Li$_2$PdIn (2 1 0) surface (space group No. 216) by r2SCAN+rVV10 => specific surface energy 1.1 J/m2
ZrTe$_4$ (space group No. 124) by Boltzmann equation in r2SCAN (remark: without scattering by electrons; metallic, and in good metals electrons carry most of the heat; the lattice part leaves out scattering by electrons, so may be too high) => electronic part of the thermal conductivity (WF law, r2SCAN, 300 K) 8.10 W/(m·K), max/min LTC anisotropy at room temperature (DFT-r2SCAN + BTE) 1.62, r2SCAN BTE phonon thermal conductivity κ$_{ph}$ in the direction of poorest heat conduction at room temperature 3.28 W/(m·K), average lattice thermal conductivity at room temperature (r2SCAN) 4 W/(m·K)
GeIBr (space group No. 164) by HSE06+D3 => volume 31 Å³/atom
Mn2FeAl3 (space group C2/m) by DFT-r2SCAN => shear modulus 66 GPa, E 166 GPa
Bi$_3$InSe$_6$ (space group No. 160), temperature: 900, bands: hse06, doping: 19 by Boltzmann transport in two models of scattering (r2SCAN's bands fitted to HSE06's, with spin-orbit coupling) => two-signed Seebeck coefficient S (T = 900 K) 0.0 μV K⁻¹
BaCuGa (space group P213) by DFT-r2SCAN => magnetic moment per atom 0.0 μB per atom
dhcp Pr (10$\bar{1}$3) surface by DFT-r2SCAN => work function Φ 2.8 eV; vs measured: Pr (P63/mmc): work function 2.7 eV (mean of literature values)
SrHgSn (space group No. 186) by DFT-r2SCAN => ratio of the second-largest to the largest principal plasma energy 1, solar absorptivity of a planar surface 42 %, visible light transmission (VLT) at 10 nm film thickness 14 %, plasmonic figure of merit −ε′/ε″ at 250 nm 0.649, reflectance at 250 nm 49 %, ΔR between polarizations at 250 nm 33 points